Simulation summary

mBEEF gives Co2Ga2Sn (0001) (No. 164) (9.7 Å slab) a calculated band gap of 0.00 eV.

DFT-LDA gives Ba2IrNiZn6 (11-20) (No. 166) (6.6 Å slab) a calculated band gap of 0.00 eV.

HISS gives a (10-10) film of PSe2Y3 (~14 Å thick ({211} of the parent cubic lattice), outermost Y replaced by Sc) a calculated band gap of 0.00 eV.

HISS+SOC predicts that PRbZn (11-20) (No. 187) (10.1 Å slab) has a calculated band gap of 2.05 eV.

HISS predicts that a (0001) film of MnNi9Pt2 (parent-cubic {111} orientation, with a thickness of about 12 Å) has a calculated band gap of 0.00 eV.

r2SCAN+D3(BJ) predicts that the (010) surface of HfSnGe2O8 (Imm2) (9.9 Å film) has a calculated band gap of 2.25 eV.

GGA-PBEsol predicts that PRh3Y (No. 107) has a calculated band gap of 0.00 eV.

EV93 predicts that the (100) surface of In2STe2 (Imm2) (8.7 Å film) has a calculated band gap of 1.75 eV.

HISS predicts that InPt4 (No. 87) has a calculated band gap of 0.00 eV.

GGA-PBEsol predicts that a (100) film of CaFe2PSi (thickness ~8 Å, Ba replacing the outermost Ca atoms) has a calculated band gap of 0.00 eV.

r²SCAN predicts that Co2Ni3Pd2 (11-20) (No. 160) (3.9 Å slab) has a calculated band gap of 0.00 eV.

r2SCAN+rVV10 predicts that GeMn2Ta (110) (No. 225) (8.3 Å slab) has a calculated band gap of 0.00 eV.

GGA-PBEsol gives the (100) surface of FrK2CrO4 (I-42m) (6.4 Å film) a calculated band gap of 0.00 eV.

HSE gives FePd3Ti4 (110) (No. 123) (6.0 Å slab) a calculated band gap of 0.00 eV.

HSE gives fluorite-type PtSn2 (No. 225) a calculated band gap of 0.00 eV.

HSE12 predicts that CuMg2Y2 (No. 72) has a calculated band gap of 0.00 eV.

HSE gives the (110) surface of InGaSb2 (I-42d) (8.9 Å film) a calculated band gap of 1.18 eV. Experimentally, bulk Ga0.5In0.5Sb (alloy, F-43m) has a band gap of 0.43 eV.

HSE gives a (100) film of NiPt2W (thickness ≈ 10 Å, indexed as {110} in the underlying tetragonal cell, Pd substituted for the outermost Ni) a calculated band gap of 0.00 eV.

GGA-PBEsol gives Ga2AlB2P5 (Cm) a calculated band gap of 0.57 eV.

SCAN+rVV10 predicts that NbPdTa (100) (No. 129) (4.9 Å slab) has a calculated band gap of 0.00 eV.

HSE gives a (010) film of FN5Y6 (parent-cubic {110} orientation, with a thickness of about 10 Å) a calculated band gap of 0.00 eV.

GGA-PBEsol gives MnRu6V5 (010) (No. 65) (6.3 Å slab) (remark: not the ground state) a calculated band gap of 0.00 eV.

HSE gives Ag2Pt6Zn (No. 69) a calculated band gap of 0.00 eV.

HSE predicts that Ga4HfMg4Rh4Zr3 (No. 215) has a calculated band gap of 0.00 eV.